DFT results

When Bi15PdSc16S48 [P1] is calculated with DFT (r2SCAN), the average volume per atom is 23.7 Å³ per atom.